Computed values

Formula	Space group	Theory	Mean electron effective mass [electron masses]
CsAgCaBr4	P2_1/m	r2SCAN+rVV10	0.40
BaHo2CuO5	Pnma	r²SCAN	14.00
demartinite (potassium fluorosilicate)	-	r²SCAN	0.56
AsPO4	Pnma	r2SCAN+rVV10	1.30
RbK4CuAs2	P63/mmc	r2SCAN+rVV10	0.25
Ca2AlGeAs	P2_1/m	r²SCAN	0.31
Mn5Cr3O16	Cm	r2SCAN+U	3.70
barium thiosilicate	P2_1/m	r2SCAN+rVV10	1.00
C14H12Cl6Si2	P-1	r2SCAN+rVV10	2.90
Np2N2Se	P-3m1	r²SCAN	3.00
Ge2SiAs3	C2/m	r2SCAN+rVV10	0.28
Ac(OH)S	P3m1	r²SCAN	0.44